First-principles data

* CdHg4Se3STe (space group C222_1), -2% biaxial strain in the (010) plane: r2SCAN meta-GGA cell parameter a 6.097 Å, unit cell dimension b 31.70 Å, lattice parameter c 6.097 Å, calculated density 7.392 g/cm3, mean NN distance 2.628 Å, shortest Te–neighbor distance in the first coordination shell 2.805 Å
* CrPd4Au3 (space group I4/mmm), no spin: DFT (PBEsol) cell parameter a 3.933 Å, lattice parameter c 15.55 Å, calculated density 14.75 g/cm3, mean NN distance 2.712 Å
* SrLa2Pd9 (space group R-3m), at 8 GPa: r2SCAN meta-GGA cell parameter a 5.344 Å, lattice parameter c 26.53 Å, calculated density 10.05 g/cm3, mean NN distance 2.761 Å, shortest Sr–neighbor distance in the first coordination shell 3.086 Å, maximum distance from Sr to its first-shell neighbors 3.657 Å
* Ti12Cu3Ni (space group I4/mmm): r2SCAN meta-GGA cell parameter a 5.787 Å, lattice parameter c 14.86 Å, calculated density 5.496 g/cm3, mean NN distance 2.708 Å